Computed values

The (110) surface of WMoGe2Si2 (P4mm) (4.6 Å film) was studied in DFT-PBE (remark: doubtful), where its density of states within about 0.2 eV of the Fermi level equals 0.770 states/eV per atom.
Within DFT-PBE, a (11-20)-oriented surface of NbMoB4 (P6/mmm) (6.2 Å slab) is found to have a density of states within about 0.2 eV of the Fermi level of 0.249 states/eV per atom.
MoCo2B4 (Immm) was studied in PW91, where its density of states within about 0.2 eV of the Fermi level equals 0.266 states/eV per atom.
Within DFT (LDA), a (11-20)-oriented surface of AgCu2Sn (P-6m2) (8.1 Å slab) (remark: doubtful: the cells may differ in a second way, such as a distortion that only some of them made, so their differences needn't come from the stated change) is found to have a density of states within about 0.2 eV of the Fermi level of 0.301 states/eV per atom.
Within r²SCAN+rVV10, a (100)-oriented surface of AgCuAl (Imm2) (7.6 Å slab) is found to have a density of states within about 0.2 eV of the Fermi level of 0.243 states/eV per atom.
Within DFT-PBEsol, a (11-20)-oriented slab of CoCu (approx. thickness 7 Å, Ru instead of the outermost Co) (remark: doubtful) is found to have a density of states within about 0.2 eV of the Fermi level of 0.991 states/eV per atom.
Within DFT-PBEsol, a (010)-oriented surface of MnP-type chromium phosphide (Pnma) (7.5 Å slab) (remark: doubtful) is found to have a density of states within about 0.2 eV of the Fermi level of 1.020 states/eV per atom.
Within DFT-PBE, a (110)-oriented surface of L10 NiFe (P4/mmm) (10.7 Å slab) (remark: doubtful) is found to have a density of states within about 0.2 eV of the Fermi level of 0.972 states/eV per atom and a spin polarisation near the Fermi level of -50.77 %.
A (111) film of Fe (about 7 Å thick, with Ni for the outermost Fe) was studied in LDA (VWN), where its density of states within about 0.2 eV of the Fermi level equals 1.313 states/eV per atom, its spin polarisation near the Fermi level equals -13.92 % and its largest spin moment on one atom equals 2.548 μB.
Within DFT-PBEsol, a (11-20)-oriented surface of CoNiCu (P3m1) (6.2 Å slab) is found to have a density of states within about 0.2 eV of the Fermi level of 1.144 states/eV per atom, a spin polarisation near the Fermi level of -69.94 % and a largest spin moment on one atom of 1.849 μB.
A (0001)-oriented surface of Fe2PtNi9 (P-3m1) (6.2 Å slab) was studied in DFT-r2SCAN, where its density of states within about 0.2 eV of the Fermi level equals 0.717 states/eV per atom and its largest spin moment on one atom equals 3.327 μB.
A (010)-oriented surface of Ta3CN2 (Amm2) (9.2 Å slab) was studied in DFT-PBEsol, where its density of states within about 0.2 eV of the Fermi level equals 0.487 states/eV per atom.
A (11-20)-oriented surface of TiNiSi4 (R-3m) (5.5 Å slab) was studied in DFT (LDA), where its density of states within about 0.2 eV of the Fermi level equals 0.590 states/eV per atom.
Within DFT-PBE, CoPdNi2 (C2/m) is found to have a density of states within about 0.2 eV of the Fermi level of 1.253 states/eV per atom, a mean Fermi velocity of 2.559 10⁵ m/s, a spin polarisation near the Fermi level of -75.53 % and a largest spin moment on one atom of 1.876 μB.
Within DFT-r2SCAN, a (100)-oriented slab of gallium antimonide (GaSb) (approx. thickness 11 Å, P instead of the outermost Sb) is found to have a density of states within about 0.2 eV of the Fermi level of 0.423 states/eV per atom.
A (100)-oriented surface of ordered NiGe0.5Si0.5 (Pmn21) (5.1 Å slab) was studied in DFT-PBE, where its density of states within about 0.2 eV of the Fermi level equals 0.529 states/eV per atom.
Within DFT (LDA), a (11-20)-oriented surface of HfTaC2 (R-3m) (7.9 Å slab) (remark: doubtful) is found to have a density of states within about 0.2 eV of the Fermi level of 0.281 states/eV per atom.
A (10-10)-oriented surface of HfTi2C3 (P-3m1) (8.2 Å slab) was studied in DFT-r2SCAN, where its density of states within about 0.2 eV of the Fermi level equals 0.575 states/eV per atom.
Within DFT-r2SCAN, W3Mo2 (C2/m) is found to have a density of states within about 0.2 eV of the Fermi level of 0.470 states/eV per atom.
Within PBE+D3(BJ), a (110)-oriented surface of sodium thallide (NaTl) (Pm-3m) (13.6 Å slab) is found to have a density of states within about 0.2 eV of the Fermi level of 0.587 states/eV per atom.
Within DFT-PBE, BaZrGe2 (Pmn21) is found to have a density of states within about 0.2 eV of the Fermi level of 0.592 states/eV per atom.
Within DFT-PBEsol, Y2AlSi2 (Immm) is found to have a density of states within about 0.2 eV of the Fermi level of 0.483 states/eV per atom.
Within DFT-PBE, a (100)-oriented surface of rutile iridium oxide (9.0 Å slab) is found to have a density of states within about 0.2 eV of the Fermi level of 0.730 states/eV per atom.
YCu2Er (Fm-3m) was studied in DFT-PBEsol, where its density of states within about 0.2 eV of the Fermi level equals 1.592 states/eV per atom, its mean Fermi velocity equals 1.840 10⁵ m/s, its spin polarisation near the Fermi level equals -61.51 % and its largest spin moment on one atom equals 2.529 μB.
Within DFT (LDA), the (100) surface of ZrTiSi2 (Pmn21) (3.7 Å film) is found to have a density of states within about 0.2 eV of the Fermi level of 0.775 states/eV per atom.
Within DFT (LDA), TiSnSSe3 (Pm) is found to have a density of states within about 0.2 eV of the Fermi level of 0.301 states/eV per atom.
A (11-20)-oriented surface of AlTaCSi (R3m) (4.5 Å slab) was studied in DFT-r2SCAN, where its density of states within about 0.2 eV of the Fermi level equals 0.401 states/eV per atom.
ScAuGe (P63mc) was studied in WC (remark: doubtful), where its density of states within about 0.2 eV of the Fermi level equals 0.174 states/eV per atom.
The (110) surface of SrZn2Ag (P4/mmm) (7.3 Å film) was studied in DFT-PBEsol, where its density of states within about 0.2 eV of the Fermi level equals 0.567 states/eV per atom.
A (110)-oriented surface of Ti4CN3 (P4/mmm) (10.6 Å slab) was studied in WC, where its density of states within about 0.2 eV of the Fermi level equals 0.432 states/eV per atom.
Within r²SCAN+D4, NaCl-type aluminum arsenide is found to have a density of states within about 0.2 eV of the Fermi level of 0.342 states/eV per atom and a mean Fermi velocity of 7.491 10⁵ m/s.
A (10-10)-oriented surface of hcp hafnium (5.5 Å slab) was studied in DFT-PBEsol, where its density of states within about 0.2 eV of the Fermi level equals 1.405 states/eV per atom.